Computed values

crystal & symmetry & system & method & result \\
\hline
SnTi2Sr3O9 & P-3m1 & uniaxially strained by -3.6% along [11-20] & PBEsol & frequency of the lowest Γ-point optical mode (negative values denote imaginary frequencies) -66.54 cm^-1; average high-frequency dielectric constant 5.324; n_avg (long-wavelength limit, mean over directions) 2.307 \\
CdScLaMg & F-43m & - & r2SCAN & frequency of the lowest Γ-point optical mode (negative values denote imaginary frequencies) 97.82 cm^-1 \\
Ga4Te3Se & P3m1 & at 1.5 GPa & PET-OMat-S+D3(BJ) (machine-learned potential) & frequency of the lowest Γ-point optical mode (negative values denote imaginary frequencies) 24.45 cm^-1 \\
AlNiMnTi & F-43m & - & PET-OMat-S (machine-learned potential) & frequency of the lowest Γ-point optical mode (negative values denote imaginary frequencies) 243.4 cm^-1 \\